Compound & Space group & experiment & Functional & Result \\
\hline
Rh$_{3}$Te$_{8}$ & P2$_{1}$/c, monoclinic & - & r²SCAN & calculated density 8.04 g cm⁻³; energy relative to competing phases 6 meV per atom; cohesive energy per atom 3.52 eV per atom; Fermi-level density of states 0.41 per eV per atom \\
VNiSi$_{2}$ & I4/mmm, tetragonal & - & r²SCAN & calculated density 5.80 g cm⁻³; energy relative to competing phases 301 meV per atom; cohesive energy per atom 4.89 eV per atom; Fermi-level density of states 0.71 per eV per atom \\
BiTa$_{2}$S$_{7}$ & P$\bar{1}$, triclinic & - & r2SCAN+rVV10 & calculated density 6.76 g cm⁻³; energy relative to competing phases 104 meV per atom; cohesive energy per atom 4.85 eV per atom; Fermi-level density of states 0.25 per eV per atom \\
TiCrB$_{4}$ & R$\bar{3}$m, rhombohedral & - & r²SCAN & calculated density 4.83 g cm⁻³; cohesive energy per atom 6.19 eV per atom; Fermi-level density of states 0.275 per eV per atom \\
CeReCl$_{7}$ & P4$_{2}$/mmc, tetragonal & - & HSE06 & calculated density 2.99 g cm⁻³; energy relative to competing phases 191 meV per atom \\
SiB$_{2}$CS$_{2}$ & R3m, rhombohedral & - & r2SCAN+rVV10 & calculated density 2.75 g cm⁻³; energy relative to competing phases 43 meV per atom; cohesive energy per atom 5.63 eV per atom \\
Cu2PtSi & P21/m & - & r²SCAN & calculated density 11.06 g cm⁻³; energy relative to competing phases 90 meV per atom; cohesive energy per atom 4.79 eV per atom; Fermi-level density of states 0.35 per eV per atom \\
SrMnRuO5 & C2 & - & r²SCAN & calculated density 5.24 g cm⁻³; energy relative to competing phases 220 meV per atom; cohesive energy per atom 5.06 eV per atom \\
Mn$_{9}$Ir$_{4}$Pd$_{7}$ & P4mm, tetragonal & - & r²SCAN & calculated density 11.67 g cm⁻³; energy relative to competing phases 25 meV per atom; cohesive energy per atom 4.78 eV per atom; Fermi-level density of states 0.54 per eV per atom \\
ReBe$_{2}$ & P6/mmm, hexagonal & ReBe2 (P63/mmc): density 11.632 g/cm³ (X-ray density) & r²SCAN & calculated density 11.67 g cm⁻³; cohesive energy per atom 5.21 eV per atom; Fermi-level density of states 0.334 per eV per atom \\
Au$_{2}$Ga & Pnma, orthorhombic & - & r²SCAN & calculated density 14.02 g cm⁻³; cohesive energy per atom 3.41 eV per atom; Fermi-level density of states 0.283 per eV per atom \\
Zr$_{2}$SnO$_{5}$ & P2$_{1}$/c, monoclinic & - & r2SCAN+rVV10 & calculated density 6.05 g cm⁻³; energy relative to competing phases 19 meV per atom; cohesive energy per atom 6.91 eV per atom \\